LaCo2Ga2 (Fmmm) was studied in r²SCAN, where its partial DOS of La 5d states at EF per eV and La atom equals 0.40, its partial DOS of La 4f states at EF per eV and La atom equals 0.056, its partial DOS of Co 3d states at EF per eV and Co atom equals 0.47, its partial DOS of Ga 4s states at EF per eV and Ga atom equals 0.025 and its partial DOS of Ga 4p states at EF per eV and Ga atom equals 0.27.
Within r²SCAN, SrLaPt2 (P4/mmm) is found to have a partial DOS of Sr 4d states at EF per eV and Sr atom of 0.31, a partial DOS of La 5d states at EF per eV and La atom of 0.58, a partial DOS of La 4f states at EF per eV and La atom of 0.048 and a partial DOS of Pt 5d states at EF per eV and Pt atom of 0.13.
Within r²SCAN, CoNi6Rh (P4/mmm) is found to have a partial DOS of Co 3d states at EF per eV and Co atom of 1.01, a partial DOS of Ni 3d states at EF per eV and Ni atom of 0.90 and a partial DOS of Rh 4d states at EF per eV and Rh atom of 0.85.
Within r²SCAN, Ca2LaPt2 (P21/m) is found to have a partial DOS of Ca 3d states at EF per eV and Ca atom of 0.33, a partial DOS of La 5d states at EF per eV and La atom of 0.74, a partial DOS of La 4f states at EF per eV and La atom of 0.060 and a partial DOS of Pt 5d states at EF per eV and Pt atom of 0.082.
BaMgAg3 (P63/mmc) was studied in r²SCAN, where its partial DOS of Ba 5d states at EF per eV and Ba atom equals 0.66 and its partial DOS of Ag 4d states at EF per eV and Ag atom equals 0.025.
TiNiRhAu (Pmmm) was studied in r²SCAN, where its partial DOS of Ti 3d states at EF per eV and Ti atom equals 0.31, its partial DOS of Ni 3d states at EF per eV and Ni atom equals 0.092, its partial DOS of Rh 4d states at EF per eV and Rh atom equals 0.057 and its partial DOS of Au 5d states at EF per eV and Au atom equals 0.023.
La2MnTaN5 (Cmc21) was studied in r²SCAN, where its partial DOS of La 5d states at EF per eV and La atom equals 0.078, its partial DOS of La 4f states at EF per eV and La atom equals 0.026, its partial DOS of Mn 3d states at EF per eV and Mn atom equals 0.26, its partial DOS of Ta 5d states at EF per eV and Ta atom equals 0.18 and its partial DOS of N 2p states at EF per eV and N atom equals 0.039.
Within r²SCAN, SrNi3Au2 (P6/mmm) is found to have a partial DOS of Sr 4d states at EF per eV and Sr atom of 0.13, a partial DOS of Ni 3d states at EF per eV and Ni atom of 1.11 and a partial DOS of Au 5d states at EF per eV and Au atom of 0.098.
AlTa3N4 (Pm-3m) was studied in r²SCAN, where its partial DOS of Al 3p states at EF per eV and Al atom equals 0.050, its partial DOS of Ta 5d states at EF per eV and Ta atom equals 0.83 and its partial DOS of N 2p states at EF per eV and N atom equals 0.13.
TaNi2Se2S (P21/m) was studied in r²SCAN+rVV10, where its partial DOS of Ni 3d states at EF per eV and Ni atom equals 1.02, its partial DOS of Ta 5d states at EF per eV and Ta atom equals 0.39, its partial DOS of Se 4p states at EF per eV and Se atom equals 0.32 and its partial DOS of S 3p states at EF per eV and S atom equals 0.46.
Ti2Ir5Si (Pbam) was studied in r²SCAN, where its partial DOS of Ti 3d states at EF per eV and Ti atom equals 0.16, its partial DOS of Ir 5d states at EF per eV and Ir atom equals 0.32 and its partial DOS of Si 3p states at EF per eV and Si atom equals 0.047.
Within r²SCAN, Ca3InAl (Cmcm) is found to have a partial DOS of Ca 3d states at EF per eV and Ca atom of 0.35, a partial DOS of In 5s states at EF per eV and In atom of 0.035, a partial DOS of In 5p states at EF per eV and In atom of 0.37 and a partial DOS of Al 3p states at EF per eV and Al atom of 0.50.
Y6IrS5 (C2/m) was studied in r²SCAN, where its partial DOS of Y 4d states at EF per eV and Y atom equals 0.92, its partial DOS of Ir 5d states at EF per eV and Ir atom equals 0.33 and its partial DOS of S 3p states at EF per eV and S atom equals 0.076.
Mg2ZrRh4Ga (P4/mmm) was studied in r²SCAN, where its partial DOS of Zr 4d states at EF per eV and Zr atom equals 0.24, its partial DOS of Rh 4d states at EF per eV and Rh atom equals 0.23, its partial DOS of Ga 4s states at EF per eV and Ga atom equals 0.008 and its partial DOS of Ga 4p states at EF per eV and Ga atom equals 0.22.
Sc6GeSi2Se3 (C2/m) was studied in r²SCAN, where its partial DOS of Sc 3d states at EF per eV and Sc atom equals 0.21, its partial DOS of Ge 4s states at EF per eV and Ge atom equals 0.001, its partial DOS of Ge 4p states at EF per eV and Ge atom equals 0.17, its partial DOS of Si 3p states at EF per eV and Si atom equals 0.16 and its partial DOS of Se 4p states at EF per eV and Se atom equals 0.046.
Within r²SCAN, Y3Co6Ge5 (Pmmn) is found to have a partial DOS of Y 4d states at EF per eV and Y atom of 0.46, a partial DOS of Co 3d states at EF per eV and Co atom of 0.46, a partial DOS of Ge 4s states at EF per eV and Ge atom of 0.021 and a partial DOS of Ge 4p states at EF per eV and Ge atom of 0.23.
Within r²SCAN, ScRhSn (P63/mmc) is found to have a partial DOS of Sc 3d states at EF per eV and Sc atom of 0.42, a partial DOS of Rh 4d states at EF per eV and Rh atom of 0.43, a partial DOS of Sn 5s states at EF per eV and Sn atom of 0.023 and a partial DOS of Sn 5p states at EF per eV and Sn atom of 0.29.
CuGe13Si17P (Pm) was studied in r²SCAN, where its partial DOS of Cu 3d states at EF per eV and Cu atom equals 0.18, its partial DOS of Ge 4s states at EF per eV and Ge atom equals 0.009, its partial DOS of Ge 4p states at EF per eV and Ge atom equals 0.025, its partial DOS of Si 3p states at EF per eV and Si atom equals 0.057 and its partial DOS of P 3p states at EF per eV and P atom equals 0.22.
TiCrRh6 (P4/mmm) was studied in r²SCAN, where its partial DOS of Ti 3d states at EF per eV and Ti atom equals 0.73, its partial DOS of Cr 3d states at EF per eV and Cr atom equals 1.10 and its partial DOS of Rh 4d states at EF per eV and Rh atom equals 0.71.
Within r²SCAN, MgIn2Sn2 (P4/mbm) is found to have a partial DOS of In 5s states at EF per eV and In atom of 0.15, a partial DOS of In 5p states at EF per eV and In atom of 0.33, a partial DOS of Sn 5s states at EF per eV and Sn atom of 0.062 and a partial DOS of Sn 5p states at EF per eV and Sn atom of 0.43.
Pd12Bi3Sb (P4/mmm) was studied in r²SCAN, where its partial DOS of Pd 4d states at EF per eV and Pd atom equals 0.72, its partial DOS of Bi 6s states at EF per eV and Bi atom equals 0.060, its partial DOS of Bi 6p states at EF per eV and Bi atom equals 1.13, its partial DOS of Sb 5s states at EF per eV and Sb atom equals 0.050 and its partial DOS of Sb 5p states at EF per eV and Sb atom equals 1.03.
Within r²SCAN, Ti4ZnGeC2 (P-6m2) is found to have a partial DOS of Ti 3d states at EF per eV and Ti atom of 0.63, a partial DOS of Zn 3d states at EF per eV and Zn atom of 0.013, a partial DOS of Ge 4s states at EF per eV and Ge atom of 0.008, a partial DOS of Ge 4p states at EF per eV and Ge atom of 0.091 and a partial DOS of C 2p states at EF per eV and C atom of 0.042.
Rh3Zn2Al (Cmmm) was studied in r²SCAN, where its partial DOS of Rh 4d states at EF per eV and Rh atom equals 0.47, its partial DOS of Zn 3d states at EF per eV and Zn atom equals 0.018 and its partial DOS of Al 3p states at EF per eV and Al atom equals 0.17.
Within r²SCAN, Sr2MgRh2 (P4/mbm) is found to have a partial DOS of Sr 4d states at EF per eV and Sr atom of 0.18 and a partial DOS of Rh 4d states at EF per eV and Rh atom of 0.31.
Mg8Rh (I4/mmm) was studied in r²SCAN, where its partial DOS of Rh 4d states at EF per eV and Rh atom equals 0.50.
V3PdPt12 (P4/mmm) was studied in r²SCAN, where its partial DOS of V 3d states at EF per eV and V atom equals 1.35, its partial DOS of Pd 4d states at EF per eV and Pd atom equals 0.78 and its partial DOS of Pt 5d states at EF per eV and Pt atom equals 0.85.
La4CBiSb (Cmcm) was studied in r²SCAN+rVV10, where its partial DOS of Sb 5p states at EF per eV and Sb atom equals 0.087.
MnCo2CuN (P4/mmm) was studied in r²SCAN, where its partial DOS of Mn 3d states at EF per eV and Mn atom equals 0.41, its partial DOS of Co 3d states at EF per eV and Co atom equals 0.92, its partial DOS of Cu 3d states at EF per eV and Cu atom equals 0.16 and its partial DOS of N 2p states at EF per eV and N atom equals 0.21.
V6BC3 (P21/m) was studied in r²SCAN, where its partial DOS of V 3d states at EF per eV and V atom equals 0.79, its partial DOS of B 2p states at EF per eV and B atom equals 0.076 and its partial DOS of C 2p states at EF per eV and C atom equals 0.076.
Within r²SCAN, Mg2TcGa3 (R-3m) is found to have a partial DOS of Tc 4d states at EF per eV and Tc atom of 0.97, a partial DOS of Ga 4s states at EF per eV and Ga atom of 0.026 and a partial DOS of Ga 4p states at EF per eV and Ga atom of 0.21.
Within r²SCAN, Cu8AuAl2 (C2/m) is found to have a partial DOS of Cu 3d states at EF per eV and Cu atom of 0.096, a partial DOS of Au 5d states at EF per eV and Au atom of 0.099 and a partial DOS of Al 3p states at EF per eV and Al atom of 0.40.
BaSnSe2F (P4/nmm) was studied in r²SCAN+rVV10, where its partial DOS of Ba 5d states at EF per eV and Ba atom equals 0.045, its partial DOS of Sn 5s states at EF per eV and Sn atom equals 0.34, its partial DOS of Sn 5p states at EF per eV and Sn atom equals 0.15, its partial DOS of Se 4p states at EF per eV and Se atom equals 0.47 and its partial DOS of F 2p states at EF per eV and F atom equals 0.007.